Formula  Case  Theory  Remark  log10(k_rev/s⁻¹) with zero-point energy correction at 125 °C  log10(k_rev/s⁻¹) with zero-point energy correction at 400 °C
three-coordinated Si defect (2 × Si, 1 × O neighbors) near the interface of Si(001) with SiO2  1.2 Å into the Si from interface 1, total charge 0, reaction: Si• + H2O → Si-OH + H  r2SCAN+rVV10 + transition-state theory with a kT/h prefactor  one path at one site in one model; the released atom ends up bonded, not free; an end point may not be fully relaxed; more than one step, with one saddle converged; not checked against measurements  -1.9  4.4
O vacancy in the vicinity of the a-InGa3Zn2O8/a-Al2O3 interface  0.3 Å into the amorphous InGa3Zn2O8 from interface 1, total charge 0, reaction: the O vacancy + H2 → 2 H on its cations  HISS + transition-state theory with a kT/h prefactor  one path at one site in one model; the products have a lower arrangement; not checked against measurements  2.0  6.7
regular N atom near the interface of nitrided SiO2 on the polar faces of 4H-SiC  1.1 Å into the amorphous SiO2 from interface 1, the Si face, (0001), of 4H-SiC against nitrided SiO2, total charge +1, reaction: H in a bond of the channel → H on the interface's N  HSE06 + transition-state theory with a kT/h prefactor  one path at one site in one model; the products have a lower arrangement; not checked against measurements  -1.1  4.9
O vacancy in the vicinity of the a-In3GaZn2O8/a-Al2O3 interface  6.6 Å into the amorphous In3GaZn2O8 from interface 2, total charge 0, reaction: the O vacancy + H2 → 2 H on its cations  RPBE + transition-state theory with a kT/h prefactor  one path at one site in one model; the H2 is bound to the site; an end point may not be fully relaxed; more than one step, with one saddle converged; not checked against measurements  4.0  7.8
O vacancy in the vicinity of the a-InGaZnO4/a-Al2O3 interface  1.6 Å into the amorphous InGaZnO4 from interface 2, total charge +1, reaction: H in the O vacancy → the vacancy + H on a nearby anion  HISS + transition-state theory with a kT/h prefactor  one path at one site in one model; the products have a lower arrangement; not checked against measurements  1.8  6.6
As dangling bond backed by one As atom, one Ga atom and one In atom near the Al2O3 interface with the As-terminated (001) face of In0.5Ga0.5As  1.3 Å into the In0.5Ga0.5As from interface 1, the upper As-terminated (001) face of In0.5Ga0.5As against Al2O3, total charge 0, reaction: As-H + HF → As-F + H2  HISS + transition-state theory with a kT/h prefactor  one path at one site in one model; an end point may not be fully relaxed; more than one step, with one saddle converged; not checked against measurements  -3.2  3.6
Si DB with Si_2O backbonding near the interface of HfO2/SiO2/Si(001)  0.5 Å into the Si from interface 4, the lower (001) face of Si against SiO2, total charge 0, reaction: Si-H + H2S → Si-SH + H2  HSE06 + transition-state theory with a kT/h prefactor  one path at one site in one model; the products have a lower arrangement; not checked against measurements  -1.0  4.9
a Si dangling bond (backed by three Si) near the interface of SiO2 on Si0.75Ge0.25(001) strained to Si  0.8 Å into the Si0.75Ge0.25 from interface 2, total charge 0, reaction: Si• + H2O → Si-OH + H  HSE06 + transition-state theory with a kT/h prefactor  one path at one site in one model; the bonds that change differ from those named; the released atom ends up bonded, not free; not checked against measurements  2.2  6.8
Ge dangling bond back-bonded to three Ge atoms near the GeO2/Ge(001) interface  0.9 Å into the Ge from interface 1, total charge 0, reaction: Ge-H + H2O → Ge-OH + H2  r2SCAN+rVV10 + transition-state theory with a kT/h prefactor  one path at one site in one model; the products have a lower arrangement; not checked against measurements  4.4  8.1
V_N near the Si3N4/GaN interface on the polar faces of GaN  6.0 Å into the GaN from interface 2, the N face, (000-1), of GaN against Si3N4, total charge +2, reaction: H in the N vacancy → the vacancy + H on a nearby anion  HSE06 + transition-state theory with a kT/h prefactor  one path at one site in one model; the products have a lower arrangement; not checked against measurements  2.9  7.2
threefold-coordinated Si atom bonded to two N and one O, close to the Si4O5N2/Si(001) interface  1.9 Å into the amorphous Si4O5N2 from interface 1, total charge 0, reaction: Si• + H2O → Si-OH + H  r2SCAN + transition-state theory with a kT/h prefactor  one path at one site in one model; an end point may not be fully relaxed; more than one step, with one saddle converged; not checked against measurements  5.0  8.5
near-interface N vacancy in Si2N2O/Si(001)  1.4 Å into the amorphous Si2N2O from interface 1, total charge +2, reaction: H in the N vacancy → the vacancy + H on a nearby anion  HISS + transition-state theory with a kT/h prefactor  one path at one site in one model; the products have a lower arrangement; not checked against measurements  4.3  8.0
three-coordinated Si defect (2 × Si, 1 × O neighbors) near the interface of Si(001) with HfO2  0.6 Å into the Si from interface 2, the lower (001) face of Si against HfO2, total charge 0, reaction: Si-H + H′2 → Si-H′ + HH′  HISS + transition-state theory with a kT/h prefactor  one path at one site in one model; the products have a lower arrangement; the same calculation in HSE06 missed its lab check  -5.8  2.1
an O vacancy near the interface of amorphous SiO2 on amorphous InGaZnO4 (model 2)  1.8 Å into the amorphous SiO2 from interface 1, total charge 0, reaction: Si-Si + HF → Si-F + H-Si  r2SCAN + transition-state theory with a kT/h prefactor  one path at one site in one model; may include a change elsewhere in the stack; not checked against measurements  -35.1  -15.2
O vacancy in the vicinity of the a-In2O3/a-HfO2 interface  0.3 Å into the amorphous In2O3 from interface 2, total charge +1, reaction: H in the O vacancy → the vacancy + H on a nearby anion  r2SCAN + transition-state theory with a kT/h prefactor  one path at one site in one model; the products have a lower arrangement; not checked against measurements  7.5  9.9
near-interface oxygen vacancy in the a-Al2O3/ZnO(11-20) stack  5.5 Å into the ZnO from interface 1, total charge +1, reaction: H in the O vacancy → the vacancy + H on a nearby anion  HISS + transition-state theory with a kT/h prefactor  one path at one site in one model; the products have a lower arrangement; not checked against measurements  0.3  5.7